Computed values

Within BEEF-vdW on rescaled rev-vdW-DF2 geometries, Sc-doped Rh(110) (one substitutional dopant, site 1.2 Å below the surface) (remark: the same calculation in rev-vdW-DF2 missed its lab check on pure metals) is found to have a substitutional energy of Sc at the Rh site (μ_Sc and μ_Rh from the pure solids) of -2.51 eV.
Within HSE06 on r2SCAN geometries, a Zn atom (bonded to 5 O at 2.01 to 2.27 Å) in amorphous oxide with a metal composition of In:Ga:Zn = 5:1:3 (melt-quench model no. 6, without defects) (remark: such values missed their lab check; a learned potential made the glass) is found to have a C_Q (e²qQ/h) of ⁶⁷Zn of 11.5 MHz.
A Cl atom (bonded to O of the surface) of reacted Cl2 (split into Cl (on Hf) and Cl (on O)) on clean m-HfO₂(001) (areal coverage of 0.95 per square nanometer) was studied in PBEsol ΔSCF on r2SCAN+rVV10 geometries (remark: not checked against measurements; the surface is metastable, as it has a lower form; other products may be lower; less sure, as electrons probably drifted into a level that the hole pulls down), where its Cl 2p3/2 BE shift (reference: Cl attached to Cl in Cl₂ vapor) equals -1.50 eV.
Within r²SCAN, an In atom (neighbours O at 2.12, 2.15, 2.17, 2.21 and 2.38 Å; H at 2.08 Å; nearest metal Ga at 2.92 Å; 2.08 Å from the defect) at an O vacancy with one H 3.3 Å away (charge 0; as H on metal; the missing O was bonded to 2 In, 1 Ga and 1 Zn; the metals nearest to the vacant site are In at 1.9 Å, In at 2.0 Å, In at 2.6 Å, In at 2.8 Å and Ga at 3.4 Å) in amorphous oxide with a metal composition of In:Ga:Zn = 2:3:1 (remark: not checked against measurements; a learned potential made the glass; this method's Ga and In couplings were 30 to 70% too small in two measured radicals; the isotropic part lacks core polarization; this form is never the stable one in HSE06) is found to have an A_iso(¹¹⁵In) of 46.3 MHz, a weakest principal hyperfine coupling to the indium-115 nucleus of 45.5 MHz, an intermediate-magnitude principal value of the ¹¹⁵In hyperfine tensor of 45.6 MHz and a principal ¹¹⁵In hyperfine coupling constant of greatest magnitude of 47.9 MHz.
[Cu(C₁₀H₁₃N₂O₈)(H₂O)]²⁻(aq) (distorted tetrahedral, singlet, ligand bound by 1 amine N and 2 carboxyl O, protonated at amine N; ligand, in any protonation state: ethylenediaminetetraacetate) was studied in ωB97M-V/SMD//B3LYP-D4 with no outer waters, where its IAO charge on Cu equals 0.73 e, its intrinsic atomic orbital charge on the ethylenediaminetetraacetate ligand equals -2.66 e, its net IAO charge on the coordinated water molecule equals -0.08 e and its IAO charge on the most positive H equals 0.385 e.
The reaction GeH4(g) → GeH3* + H* (dissociative adsorption; GeH3 goes to the Ga atom and H to the P atom) at two bonded surface atoms (bare Ga and bare P) on clean GaP(110) (1.25 nm² cell) was studied in HSE06-D3(BJ)//r2SCAN+rVV10 (remark: its k-points omit Γ, so the gap may be too wide), where its calculated pre-reaction bandgap of the thin slab with surface states included equals 2.34 eV, its pre-reaction HOMO level of the slab relative to E_vac equals -6.03 eV, its pre-reaction slab LUMO (vs. vacuum) equals -3.69 eV, its calculated gap between the highest occupied and lowest unoccupied levels of the thin slab at the transition state (surface states included) equals 2.37 eV and its calculated thin-slab band gap including surface states with the products adsorbed equals 2.43 eV.
Mg:Hf₀.₇₅Zr₀.₂₅O₂ in the antipolar Pbca phase, 6.25 cation% Mg, with compensating V_O on 3.12% of O sites (σ = 0, single SQS configuration, Hf₂₃Zr₇Mg₂O₆₂) was studied in LDA (remark: not checked against measurements), where its smallest pseudocubic lattice constant equals 4.962 Å, its intermediate pseudo-cubic cell parameter equals 5.033 Å and its largest of the three pseudocubic cell lengths equals 5.143 Å.
An O atom (neighbours In at 2.06 Å (which has 5 O), In at 2.09 Å (4 O), In at 2.14 Å (6 O); 3.53 Å from the defect) at an O vacancy (charge +2; the missing O was bonded to 3 In; nearest metals In at 2.5 Å, In at 2.6 Å, In at 2.9 Å, Ga at 3.1 Å and In at 3.2 Å) in a-InGaO (In:Ga = 3:1) (convolved with a 1 eV broadening function, energies calibrated on the observed peak of ZnO) was studied in LAK with a full core hole on r2SCAN geometries (remark: such values missed their lab check; a learned potential made the glass; includes a lasting rearrangement of the glass), where its O K-edge XANES onset energy at σ = 0.25 Mb equals 530.99 eV, its O K-edge XAS centroid (528–548 eV) equals 538.25 eV, its X-ray absorption peak energy Ep (O K edge, 1st of 5 peaks) equals 532.5 eV, its O K-edge absorption peak energy (2nd of 5 peaks) equals 536.3 eV, its O K-edge photoabsorption peak location (no. 3 of 5) equals 540.8 eV and its 4th peak energy in O K-XANES (of 5 peaks) equals 544.3 eV.
the reaction Ru(dmpd)2* → Ru(dmpd)* + dmpd* on Ru(10-15) precovered with 5.9 NH per nm² (1.69 nm² cell, dmpd: 2,4-dimethylpentadienyl) was studied in harmonic transition-state theory on rev-vdW-DF2 (remark: this method missed its lab check on clean surfaces' barriers; the layer rearranges into a higher form than its reference, and a lower one may exist; the search may have missed a lower arrangement of the layer; may be too fast, as any rise to the separated fragments isn't counted; DFT didn't follow the whole path), where its base-10 logarithm of the forward reaction rate constant in s⁻¹ at 200 °C equals 11.2, its base-10 logarithm of the forward reaction rate constant in s⁻¹ at 300 °C equals 11.7, its base-10 logarithm of the forward reaction rate constant in s⁻¹ at 400 °C equals 12.0 and its log10 of the unblocked reaction probability per gas-surface encounter at 300 °C (no blocking by the layer) equals 0.0.
Within rev-vdW-DF2//r2SCAN+rVV10, the etch step (*Ge)2(*GeBr)GeBr + HF(g) → (*Ge)2GeBrF + *GeHBr (HF breaking the Ge-Ge dimer bond) on Br-terminated Ge(100)-(2×1) (one Br per dimer atom) (computational cell spanning 1.28 nm² in the surface plane) (remark: r2SCAN+rVV10 missed its lab check on barriers) is found to have an activation barrier relative to the adsorbed reactants of 1.69 eV, a ΔETS vs. isolated reactants of 1.46 eV, an Ea,rev of 0.90 eV and a largest energy rise from any state to a later one on the reaction profile (overall barrier) of 1.69 eV.
(CH₃)₂NNH₂/Pt(111) was studied in detailed balance with unit sticking on RPBE//rev-vdW-DF2 (remark: the same calculation in rev-vdW-DF2 missed its lab check on binding energies), where its desorption rate constant at 200 °C, log10(k/s⁻¹) equals 11.6, its desorption rate constant at 300 °C, log10(k/s⁻¹) equals 12.6 and its desorption rate constant at 400 °C, log10(k/s⁻¹) equals 13.2.
Within HSE06 ΔSCF on r2SCAN geometries, a complex of a vacancy on the Si sublattice and a H interstitial defect (V_Si–Hᵢ) in ZrSiO₄ in I4₁/amd (charge -3, atom: O with 2 Zr at 1.92 to 2.04 Å, 1.7 Å from the defect) (remark: such values missed their lab check) is found to have an O 1s core-level shift relative to the perfect crystal of -3.06 eV.
a VN(001)/P4mm-BaTiO₃(001)/VN(001) capacitor under short-circuit boundary conditions (16 cation planes thick, ending in TiO2 below and BaO above, rock-salt VN strained to fit the film, abrupt single-domain model, polarized toward the top interface, at the interface that the polarization points away from) was studied in r2SCAN+rVV10 (remark: not checked against measurements), where its number of contacts from film O to electrode V, normalized by interface area equals 12.7 per nm², its shortest contact distance between film O and electrode V atoms equals 2.00 Å, its interatomic distance averaged over O(film)···V(electrode) contacts equals 2.00 Å, its number of contacts from film Ti to electrode N, normalized by interface area equals 6.4 per nm², its d_min(Ti_film–N_electrode) equals 2.12 Å and its interatomic distance averaged over Ti(film)···N(electrode) contacts equals 2.12 Å.
Within r2SCAN+rVV10, the band of the O-H stretch of hydrogen-bonded OH bonded to two Al and Hf (2 modes per cell) at the reacting site before the step O-H* + O-Hf(OH)3* → (O)2Hf(OH)2* + H2O (earlier: HfCl4 binds at O-H and loses Cl as HCl, then H2O replaces the grafted group's Cl with OH, releasing HCl (three times)) on hydroxylated α-Al₂O₃(0001) (15.3 bridging OH/nm²) (cell covering 1.4 square nanometres) (remark: such values missed their lab check in r2SCAN+rVV10) is found to have a harmonic wave number of the lowest-energy mode in the band of 3440 cm^-1 and an upper end of the band's harmonic frequency range of 3448 cm^-1.
hydrolytic cleavage of the zinc–tellurium bond of the ZnTe model compound Zn(OH)(H₂O)₂-TeH by H₃O⁺ in aqueous acid (3 extra explicit H2O, [etchant] = 1 M, hydrolysis pathway) was studied in PBE0-D3(BJ)/SMD//B3LYP-D4 (remark: this method missed its lab check; the change with temperature is unreliable; the metal has fewer neighbors than in many solids, so may react far more easily than its film; the metal may hold too few waters; ωB97M-V's barriers on metals are below measured ones), where its per-bond log10 TST rate (rate in s⁻¹) for 1 M etchant at T = 80 °C equals 5.5 and its per-bond log10 TST rate (rate in s⁻¹) for 1 M etchant at T = 160 °C equals 7.0.
Within HSE06, a vacant Al site close to the coherent, pseudomorphic Al₀.₂₅Ga₀.₇₅N/GaN(0001) interface (6.1 Å into the Al0.25Ga0.75N from interface 2, the N face, (000-1), of GaN against Al0.25Ga0.75N, at a site bonded to 4 N, Fermi level at the VBM of GaN, against fcc Al) (remark: one site in one model; the defect moves or rebonds away from this site; a hybrid's energy for a metal is a doubtful reference; not checked against measurements) is found to have an E_f (q = +4) of 7.26 eV, an E_f (q = +3) of 7.22 eV and an E_f (q = +2) of 8.14 eV.